Calculated properties

At the HSE06 level, a zinc–zinc defect pair (ZnSn–ZnSn) in tetragonal rutile tin dioxide (charge -3, spin 1/2, about Cs symmetry, nucleus: Sn with 6 O at 2.05 to 2.07 Å, 4.81 Å from the atom with the most spin, mean of 2 alike) (remark: the isotropic part lacks core polarization) shows an isotropic ¹¹⁹Sn hyperfine coupling constant A_iso of 8.05 MHz and an anisotropic ¹¹⁹Sn hyperfine coupling constant b (A∥ = a + 2b) of -0.77 MHz.